First-principles data

Formula  Case  Theory  Remark  Result
aminated monoclinic HfO2(001) surface with 3.8 NH2 and 3.8 OH groups per nm² (all in bridging sites)  reaction O-H* + Ru(EtCp)2 → O-Ru(EtCp)* + EtCpH (Ru(EtCp)2 = bis(ethylcyclopentadienyl)ruthenium), supercell area of 1.06 nm²  ωB97M-V//r2SCAN+rVV10  not checked against measurements; the slab has a lower form  E(adsorbed products) − E(separated reactants) 0.67 eV; overall reaction energy, separated reactants to separated products 1.56 eV; energy required to desorb the gaseous product 0.89 eV
clean (100) surface of TiN  reaction [C6H6N]* + TiI4 → I* + [C6H6N]TiI3* at a full inhibitor layer of aniline (bound by aniline → C6H6N* + ½ H2; 4.5 per nm²), less one molecule per cell,, supercell area of 1.78 nm²  r2SCAN+rVV10  not checked against measurements; a product has no bond to the surface, and might desorb; other bonds change too  E(adsorbed products) − E(separated reactants) -0.65 eV
wurtzite CoO(0001) with 5.7 bridging OH per nm² (a model of native cobalt oxide)  reaction [C4H9O3P]* + MoO2Cl2 → Cl* + [C4H9O3P]MoO2Cl* at a full inhibitor layer of butylphosphonic acid (bound by BuPO3H2 → PC4H10O3* + H*; 2.8 per nm²), less one molecule per cell,, supercell area of 1.40 nm²  optB88-vdW//r2SCAN+rVV10  not checked against measurements; other bonds change too; this method nearly closes the oxide's gap  E(adsorbed products) − E(separated reactants) -1.69 eV
(101)-oriented α-cristobalite SiO2 with surface Si–H species at an areal density of 4.9 nm⁻²  reaction Si-H* + Hf(NEtMe)4 → Si-Hf(NEtMe)3* + HNEtMe (Hf(NEtMe)4 = tetrakis(ethylmethylamido)hafnium), supercell area of 1.63 nm²  ωB97M-V//r2SCAN+rVV10  not checked against measurements  E(adsorbed products) − E(separated reactants) -0.01 eV; overall reaction energy, separated reactants to separated products 0.41 eV; energy required to desorb the gaseous product 0.42 eV
clean W(110)  reaction HfCl4 → HfCl3* + Cl* at a full inhibitor layer of FC6H4NH2 (bound by FC6H4NH2 → C6H5NF* + ½ H2; 2.7 per nm²), less one molecule per cell,, supercell area of 1.48 nm²  optB88-vdW//r2SCAN+rVV10  not checked against measurements  E(adsorbed products) − E(separated reactants) -2.87 eV
amorphous Si3N4, surface groups: 4.3 NH2/nm² + 4.3 NH/nm²  reaction N-H* + Ru(EtCp)2 → N-Ru(EtCp)* + EtCpH (Ru(EtCp)2 = bis(ethylcyclopentadienyl)ruthenium) at a full inhibitor layer of 1,2-ethanedithiol (bound by ethanedithiol + NH2* → C2H5S2* + NH3; 3.4 per nm²), less one molecule per cell,, supercell area of 1.16 nm²  HSE06-D3(BJ)//r2SCAN+rVV10  not checked against measurements; its edge-sharing tetrahedra may be unusually reactive; one patch of a glass that a learned potential made; the reference layer relaxed to a lower form; the slab has a lower form  E(adsorbed products) − E(separated reactants) 1.35 eV
amorphous MoO3 with 4.1 OH per nm² (a model of molybdenum's native oxide)  reaction O-H* + HfCl4 → O-HfCl3* + HCl at a full inhibitor layer of pyridine (bound by pyridine → C5H4N* + H*; 2.0 per nm²), less one molecule per cell,, 1.46 nm² cell  r2SCAN+rVV10  not checked against measurements; a structure isn't fully relaxed; one patch of a glass that a learned potential made  E(adsorbed products) − E(separated reactants) -1.41 eV
amorphous RuO2 film on Ru(0001) bearing 3.8 OH/nm² (model of the native oxide on Ru)  reaction O-H* + HfCpCl3 → O-HfCl3* + CpH (HfCpCl3 = trichloro(cyclopentadienyl)hafnium), supercell area of 1.57 nm²  rev-vdW-DF2//r2SCAN+rVV10  not checked against measurements; its electronic state is in doubt; one patch of a glass that a learned potential made  E(adsorbed products) − E(separated reactants) -1.03 eV; overall reaction energy, separated reactants to separated products -0.29 eV; energy required to desorb the gaseous product 0.74 eV
bare Si-Co-Si-terminated CoSi2(111) surface  reaction [C4H9S]* + HfCl4 → Cl* + [C4H9S]HfCl3 at a full inhibitor layer of butanethiol (bound by BuSH → C4H9S* + H*; 3.6 per nm²), supercell area of 1.10 nm²  r2SCAN+rVV10  not checked against measurements  overall reaction energy, separated reactants to separated products 0.90 eV
clean Ru(0001)  reaction HfCp(NMe2)3 → C11H22HfN3* + H* (by C-H scission; HfCp(NMe2)3 = (cyclopentadienyl)tris(dimethylamido)hafnium) at a full inhibitor layer of butyltrihydroxysilane (bound by Si(nBu)(OH)3 → SiC4H11O3* + ½ H2; 5.1 per nm²), less one molecule per cell,, supercell area of 1.57 nm²  rev-vdW-DF2//r2SCAN+rVV10  not checked against measurements; a product has no bond to the surface, and might desorb; the reference layer relaxed to a lower form  E(adsorbed products) − E(separated reactants) 0.76 eV
amorphous WO3 with 4.1 OH per nm² (a model of tungsten's native oxide), carrying the product of Mo(C6H6)2 → Mo(C6H6)* + C6H6  reaction Mo(C6H6)* + H2 → MoH(C6H6·H)*, supercell area of 1.46 nm²  rev-vdW-DF2//r2SCAN+rVV10  not checked against measurements; one patch of a glass that a learned potential made; the path runs on past a lower product; the precursor's own reaction is doubtful; the reference surface relaxed to a lower form; the surface rearranged as it relaxed  E(adsorbed products) − E(separated reactants) 0.86 eV
clean Cu(111)  reaction C8H18O3P* → C8H17* + HO3P* at a full inhibitor layer of octylphosphonic acid (bound by OctPO3H2 → PC8H18O3* + ½ H2; 5.4 per nm²), supercell area of 1.48 nm²  RPBE//r2SCAN+rVV10  r2SCAN+rVV10 missed its lab check on layers' densities and losses; other bonds change too; the products may lie far above their lowest places  energy of reaction to the adsorbed products 2.38 eV
a-Al2O3 (7.2 OH/nm²)  reaction O-H* + AsH3 → O-AsH2* + H2 (with that O pulled off the surface in the product's settled form, so that the unit has no bond to the surface), supercell area of 1.11 nm²  HSE06-D3(BJ)//r2SCAN+rVV10  not checked against measurements; a product has no bond to the surface, and might desorb; includes a surface proton's move; one patch of a glass that a learned potential made; the slab has a lower form  E(adsorbed products) − E(separated reactants) 0.44 eV; overall reaction energy, separated reactants to separated products 0.59 eV; reaction energy between isolated reactants and isolated products, surface annealed 0.27 eV; energy required to desorb the gaseous product 0.15 eV
silicon (100)-(2×1) surface in which every dimer carries one OH group and one hydrogen atom (OH always on the same side of the row)  reaction O-H* + MoCl5 → O-MoCl4* + HCl, supercell area of 1.18 nm²  rev-vdW-DF2//r2SCAN+rVV10  not checked against measurements; other bonds change too  E(adsorbed products) − E(separated reactants) -0.97 eV; overall reaction energy, separated reactants to separated products -0.68 eV; energy required to desorb the gaseous product 0.29 eV
bare cubic TaN(100), distorted  reaction Mo(C6H6)2 → Mo(C6H6)* + C6H6*, supercell area of 1.54 nm²  RPBE//r2SCAN+rVV10  not checked against measurements; a structure isn't fully relaxed; its electronic state is in doubt; the ideal slab's distortion is peculiar to this cell  E(adsorbed products) − E(separated reactants) -1.13 eV
Cu2O(100) with 5.6 bridging OH per nm² (a model of copper's native oxide), carrying the product of O-H* + WF6 → O-WF5* + HF  reaction WF5* + H2 → WHF4* + HF, 1.43 nm² cell  r2SCAN+rVV10  not checked against measurements  overall reaction energy, separated reactants to separated products 1.67 eV